HSE06 on r2SCAN geometries run on a-InZnO (In:Zn = 1:1), O atom (neighbours Zn at 2.04 Å (which has 4 O), In at 2.07 Å (4 O), In at 2.19 Å (5 O); 2.4 Å from the defect) at an O vacancy holding one H (charge 0; as H on metal; the missing O was bonded to 3 In; nearest metals In at 2.0 Å, In at 2.3 Å, Zn at 2.8 Å, In at 2.8 Å and Zn at 3.2 Å) (remark: not checked against measurements; a learned potential made the glass; it may ionize in a larger cell; this form is never the stable one in HSE06) finished: isotropic ¹⁷O hyperfine coupling = -73.0 MHz, principal ¹⁷O hyperfine value (smallest in size) = -51.0 MHz, principal ¹⁷O hyperfine value (middle in size) = -52.0 MHz, principal ¹⁷O hyperfine value (largest in size) = -115 MHz